We ran HSE06 (relaxed in HSE06) on interstitial hydrogen in amorphous indium zinc oxide (In:Zn = 5:1) (simulation cell of 174 atoms, sample ID 1, Fermi level at the conduction band bottom, energies vs. ½H₂) (remark: a learned potential made the glass; not checked against measurements) and found that its site-minimum formation energy, charge +1 is -1.45 eV and its most-stable-site formation energy (charge -1, only hydridic H counted at -1) is 0.86 eV. When the reaction O-H* + HfCl4 → O-HfCl3* + HCl at a full inhibitor layer of (dimethylamino)trimethylsilane (bound by SiMe3(NMe2) + H* → SiC3H9* + C2H7N; 2.5 per nm²), less one molecule per cell, on a-HfO₂ with a surface OH coverage of 6.7 per nm² (1.19 nm² supercell) is calculated with HSE06-D3(BJ)//r2SCAN+rVV10 (remark: not checked against measurements; one patch of a glass that a learned potential made; other bonds change too), the overall energy change of reaction from isolated reactants to isolated products is -1.01 eV. When cod adsorbed on Cu(111) (cod: 1,5-cyclooctadiene) is calculated with detailed balance with unit sticking on rev-vdW-DF2 (remark: this method missed its lab check on binding energies), the log10 of the rate constant for desorption in s⁻¹ at 200 °C is 9.3, the log10 of the rate constant for desorption in s⁻¹ at 300 °C is 10.5 and the log10 of the rate constant for desorption in s⁻¹ at 400 °C is 11.3. When intact adsorbed SiH(NMe2)3 on bare α-Al₂O₃ (0001) substrate (adsorption density 0.73 nm⁻²) is calculated with r2SCAN on r2SCAN+rVV10 geometries, the change in the vacuum energy level from the adsorbate-free to the adsorbate-covered surface is -1.24 eV. When the decomposition of surface-bound N(CH₃)₂ to surface-bound CH₃NCH₂ and hydrogen adatom on Mo(321) is calculated with harmonic transition-state theory on optB88-vdW//rev-vdW-DF2 (remark: the same calculation in rev-vdW-DF2 missed its lab check on barriers), the log10(k1/s⁻¹), forward step, T = 200 °C is 8.0, the log10(k1/s⁻¹), forward step, T = 300 °C is 8.9, the log10(k1/s⁻¹), forward step, T = 400 °C is 9.4 and the log10 of the reverse rate constant in s⁻¹ at 300 °C, per site at unit coverages is 5.8. We ran r2SCAN on O segregant at the N-terminated Ru(0001)/TiN(111) coincidence interface (Γ = 1/1.01 atoms/nm², 16:13 interface supercell, twisted by 13.9°, TiN lattice strained 0.3% and 0.3%) (remark: not checked against measurements; an idealized interface, with no sites tried inside the TiN) and found that its min E_seg vs. interstitial solute in bulk Ru (E_seg < 0: segregation favored) is -2.00 eV. We ran RPBE//rev-vdW-DF2 on O₂ adsorbed on the Si-terminated NiSi₂(111) surface (remark: the same calculation in rev-vdW-DF2 missed its lab check; some starts fell apart, so it may be short-lived) and found that its surface binding energy of the adsorbate, Eb (negative if bound) is -1.36 eV and its formation energy with H₂O(g) and H₂(g) as reference states is 3.36 eV. We ran rev-vdW-DF2//r2SCAN+rVV10 on the removal of one surface atom as RuF5(g) on initially bare Ru(0001), after adsorbing 23.8 F per nm² (0.76 nm² cell) (remark: not checked against measurements; a rebuilt layer, which a real surface needn't reach; an upper bound) and found that its removal energy of the most easily removed site found, with surface species providing any ligands is 1.91 eV. When the gas-phase dissociation Hhfac → CF3C(O)CHC(CF2)OH + F (parent molecule: hexafluoroacetylacetone (enol)) is calculated with r2SCAN-D4//ωB97X-D3(BJ) (remark: not checked against measurements), the BDE(0 K) is 4.60 eV. We ran r2SCAN+rVV10 on the reaction N-H* + Ru(EtCp)2 → N-Ru(EtCp)* + EtCpH (Ru(EtCp)2 = bis(ethylcyclopentadienyl)ruthenium) at a full inhibitor layer of pivalic acid (bound by tBuCOOH + NH2* → C5H9O2* + NH3; 3.4 per nm²), less one molecule per cell, on amorphous Si₃N₄ with 4.3 NH₂ and 4.3 NH per 100 Å² of surface (1.16 nm² supercell) (remark: not checked against measurements; its edge-sharing tetrahedra may be unusually reactive; one patch of a glass that a learned potential made; the slab has a lower form) and found that its E(adsorbed products) − E(separated reactants) is 2.68 eV and its overall energy change of reaction from isolated reactants to isolated products is 2.34 eV. We ran scalar-relativistic r2SCAN on an isolated pair of neutral Na and W atoms (lowest electronic state found, classical scattering by the repulsive part of the potential, by centre-of-mass energy) (remark: not checked against measurements) and found that its momentum-transport cross section for collisions at 100 eV is 3.64 Å², its momentum-transport cross section for collisions at 300 eV is 2.11 Å², its momentum-transport cross section for collisions at 1000 eV is 1.09 Å² and its momentum-transport cross section for collisions at 3000 eV is 0.547 Å². We ran HSE06 on a N interstitial defect (Nᵢ) in InGaZnO₄ (P2/m) (ordered cations, ground-state configuration in each charge state) (remark: the supercell may bias an open shell's anisotropy; not checked against measurements) and found that its biaxial strain coefficient of the formation energy, (001) plane, tensile strain positive, charge state q = 0 is -25 meV/% and its strain derivative of the defect formation energy under uniaxial tension along [100], charge state 0 is -27 meV/%. When one impact of a neutral 25 eV H atom on one-layer-thick 2D MoS₂ (incident along the normal, aimed at a point 0.1 Å from the highest Mo atom, on a line that passes 1.77 Å from S at the top and 1.80 Å from S at the top, slab at 0 K, depths below the host's highest atom, negative above it) is calculated with r2SCAN molecular dynamics (remark: one trajectory, not a mean), the instantaneous separation r between the projectile and its nearest neighbour at 0.1 fs is 2.99 angstrom, the instantaneous separation r between the projectile and its nearest neighbour at 1 fs is 2.51 angstrom, the instantaneous separation r between the projectile and its nearest neighbour at 2 fs is 2.11 angstrom, the instantaneous separation r between the projectile and its nearest neighbour at 2.9 fs is 1.84 angstrom, the instantaneous separation r between the projectile and its nearest neighbour at 3.8 fs is 1.45 angstrom and the instantaneous separation r between the projectile and its nearest neighbour at 5 fs is 0.80 angstrom. When gaseous GaCl (name: gallium monochloride) is calculated with ωB97M-V//ωB97X-D3(BJ), the Ga 4s character of the orbital vacated on vertical ionization is 44 %, the Cl 3p character of the orbital vacated on vertical ionization is 42 %, the Ga 4p character of the orbital vacated on vertical ionization is 12 % and the root-mean-square radius of the orbital emptied on vertical ionisation is 1.9 angstrom. We ran B3LYP-D4/C-PCM on the second intermediate in the aqueous cleavage of the Si-Ge bond of SiH2(GeH3)-GeH3 (a cluster model of SiGe) by HF2⁻ (3 further explicit waters, etchant at 1 mol/L, associative path; at this point: with the bond broken and a new group on the center) and found that its d(Si–Ge) for the bond to the leaving group is 3.700 angstrom, its silicon–fluorine distance in the new bond is 1.660 angstrom and its new bond–leaving group bond angle is 164 degrees. We ran r2SCAN on substitutional hydrogen on an oxygen site, H_O, in amorphous indium gallium zinc oxide (In:Ga:Zn = 1:4:1) (defect charge +1, H bridging two Ga at 1.74 and 1.76 Å, H to nearest O 2.68 Å) (remark: a learned potential made the glass; this method's wavenumbers just missed their lab check) and found that its top harmonic frequency among the H vibrations is 1439 cm^-1 and its H Bader charge is -0.48 e. When a N-site vacancy complexed with a substitutional Cd impurity at the Ga site (VN–CdGa) in α-GaN (net magnetization 1 μB (q = +1), 0 μB (q = 0)) is calculated with r2SCAN (remark: one charge is never the lowest (negative U); such energies were too low in their lab check), the vertical emission energy for radiative electron capture at charge state +1 is 1.59 eV and the vertical optical transition energy for hole ionization at q = +1 is 0.78 eV. When a F interstitial defect complexed with a substitutional Al impurity (Fᵢ–Al_Si) in diamond cubic Si (charge 0, C1 symmetry, atom: the defect's F, with 1 Si and 1 Al as neighbours) is calculated with r2SCAN, the ∠Si–F–Al is 173 degrees. We ran HSE06 on an O-site vacancy complexed with a substitutional N impurity at the O site (VO–NO) in hafnon (HfSiO₄) (charge 0, spin 1/2, about Cs symmetry, nucleus: O with 1 Si at 1.63 Å and 2 Hf at 2.14 to 2.22 Å, 3.5 Å from the atom with the most spin, mean of 2 alike) (remark: this charge is never the stable one) and found that its ¹⁷O isotropic hyperfine coupling constant is -7.40 MHz, its axial component of the ¹⁷O hyperfine tensor, (A∥ − A_iso)/2 is -2.69 MHz, its ¹⁷O quadrupole coupling constant is -2.59 MHz, its asymmetry of the EFG tensor is 0.83, its spin density integrated over the atom's Voronoi cell is 0.031 electrons and its integrated s spin density inside the atomic PAW sphere is 0.001 electrons. We ran r2SCAN-D4//ωB97X-D3(BJ) on the dissociative (e,2e) reaction of gas-phase MoO₂ClBr leading to neutral MoO₂Cl and the Br⁺ ion (remark: not checked against measurements) and found that its thermochemical reaction threshold ΔE(0 K) is 15.60 eV. We ran ωB97M-V//ωB97X-D3(BJ) on the gas-phase reaction of Co(CO)₃ with SiH₂Cl₂ giving the oxidative-addition product CoH(SiHCl₂)(CO)₃ (remark: this method missed its lab check on transition metals' reaction enthalpies; the bond is only partly broken in the product) and found that its molar reaction enthalpy ΔrH at T = 298 K is -62.4 kJ/mol, its reaction Gibbs free energy (T = 100 °C, p = 1 bar) is -2.4 kJ/mol, its reaction Gibbs free energy (T = 200 °C, p = 1 bar) is 14.5 kJ/mol, its reaction Gibbs free energy (T = 300 °C, p = 1 bar) is 31.2 kJ/mol and its reaction Gibbs free energy (T = 400 °C, p = 1 bar) is 47.9 kJ/mol. When a regular Al-O bond near the interface of Al2O3 on Ga-terminated GaAs(001) (1.2 Å into the amorphous Al2O3 from interface 1, the upper cation-terminated (001) face of GaAs against Al2O3, total charge 0, reaction: Al-O + H2 → Al-H + H-O) is calculated with HISS (remark: one path at one site in one model; not checked against measurements), the initial-state energy on the reaction path, measured from the bare neutral site and isolated H₂ is 0.59 eV, the transition-state energy, ETS, with the bare neutral site and H₂ in the gas phase as the energy zero is 1.21 eV and the relative energy of the final state (zero: separated neutral site and H₂ gas molecule) is 1.13 eV. We ran ωB97M-V//ωB97X-D3(BJ) on the gas-phase dissociative ionization e⁻ + SnF4(SMe2) → SnF4⁺ + Me2S + 2 e⁻ (remark: not checked against measurements) and found that its thermochemical reaction threshold ΔE(0 K) is 15.01 eV. When Al,F-codoped polar orthorhombic ZrO₂ (Pca2₁) with Al on 3.12% of cation sites and F on 1.56% of anion sites (cell and ions relaxed to zero stress, single Zr₃₁AlO₆₃F SQS cell) is calculated with r2SCAN, the mean static relative permittivity at constant strain is 25.6, the static k value along the long a-axis at fixed strain is 21.1, the ε22^S (static) is 27.6 and the clamped static relative permittivity along the polar axis c is 28.1.